Within PBEsol+SOC, Li substituting for Si in Lu2SiO5 (space group P21/c) (1 in 4) is found to have a M_tot per cell of 2.99 μ_B, a largest local magnetic moment (spin contribution) of 0.596 μ_B and a max. abs. orbital moment on a single atom of 0.012 μ_B.
Within rev-vdW-DF2, Nb substituting for Zn in ZnSiO3 (space group Ibam) (25% Nb) (remark: doubtful: the moment doesn't fit the electron count, so bands are partly filled on this k-mesh) is found to have a M_tot per cell of 1.222 μ_B and a largest local magnetic moment (spin contribution) of 1.040 μ_B.
Within r2SCAN+D3(BJ), P substituting for Se in Hf2SnS5Se (space group P3m1) (1 in 4) (remark: doubtful: the moment doesn't fit the electron count, so bands are partly filled on this k-mesh) is found to have a M_tot per cell of 0.753 μ_B and a largest local magnetic moment (spin contribution) of 0.154 μ_B.
A neutral Cu vacancy (site 1 of 2) in AgCu4F8 (space group C2/m) (26-atom cell) was studied in HSE06, where its M_tot per cell equals 7 μ_B and its largest local magnetic moment (spin contribution) equals 0.843 μ_B.
O substituting for N (site 3 of 4) in In6N4PAs (space group P3m1) (1 in 12) was studied in LAK (remark: doubtful), where its M_tot per cell equals 0.011 μ_B and its largest local magnetic moment (spin contribution) equals 0.002 μ_B.
Within r²SCAN, Cu_Ni (q = 0) (site 1 of 3) in CoNi3Cu2Al6 (space group Amm2, no. 38) (24 atoms per supercell) (remark: doubtful) is found to have a M_tot per cell of 1.603 μ_B and a largest local magnetic moment (spin contribution) of 0.931 μ_B.
Within r²SCAN, V_Cr (q = 0) (site 1 of 2) in ordered Sr0.5Ca0.5CrO4 (space group I-4m2, no. 119) (36 atoms per supercell) is found to have a M_tot per cell of 6 μ_B and a largest local magnetic moment (spin contribution) of 1.403 μ_B.
Within PBEsol+U, As_i (q = 0) in BaVAsO6 (space group P312, no. 149) (27 atoms per supercell) is found to have a M_tot per cell of 3 μ_B and a largest local magnetic moment (spin contribution) of 0.969 μ_B.
Cr substituting for Cu in CuAuF5 (space group C2/c) (1 in 4) was studied in r2SCAN+rVV10, where its M_tot per cell equals 5 μ_B and its largest local magnetic moment (spin contribution) equals 2.513 μ_B.
V_In (q = 0) (site 1 of 2) in ordered In0.5Al0.5N (space group Pmn21, no. 31) (32 atoms per supercell) was studied in r2SCAN+D4, where its M_tot per cell equals 3 μ_B and its largest local magnetic moment (spin contribution) equals 0.646 μ_B.
Tl substituting for Hg in Hg3AsS4Br (space group P63mc) (1 in 12) was studied in PBEsol+D3(BJ) (remark: doubtful), where its M_tot per cell equals 0.334 μ_B and its largest local magnetic moment (spin contribution) equals 0.061 μ_B.
A neutral H interstitial in Gd2Si2O7 (space group C2/m) (33-atom cell) was studied in r²SCAN (remark: doubtful), where its M_tot per cell equals 41.49 μ_B and its largest local magnetic moment (spin contribution) equals 6.866 μ_B.
Ru_In in cadmium indate (space group I41/amd, no. 141) (1 out of 8) was studied in PBEsol (remark: doubtful: the moment doesn't fit the electron count, so bands are partly filled on this k-mesh), where its M_tot per cell equals 1.111 μ_B and its largest local magnetic moment (spin contribution) equals 0.799 μ_B.
V_As (q = 0) (site 1 of 5) in InGa2B2As5 (space group Cm, no. 8) (30 atoms per supercell) was studied in r2SCAN+D4, where its M_tot per cell equals 1 μ_B and its largest local magnetic moment (spin contribution) equals 0.427 μ_B.
A neutral O vacancy (2-fold site) in CsFeS2O8 (space group P-3) (36-atom cell) was studied in optPBE-vdW (remark: not the ground state), where its M_tot per cell equals 15 μ_B and its largest local magnetic moment (spin contribution) equals 4.029 μ_B.
Within optPBE-vdW, V_Na (q = 0) (site 1 of 4) in Na4FeO3 (space group Cc, no. 9) (32 atoms per supercell) is found to have a M_tot per cell of 15 μ_B and a largest local magnetic moment (spin contribution) of 3.309 μ_B.